Simulation summary

| formula | symmetry | case | theory | calculated Eg [eV] |
|---|---|---|---|---|
| GaAlN2 | P3m1, trigonal | -0.8% (10-10) biaxial strain | HSE06@PBE | 3.94 |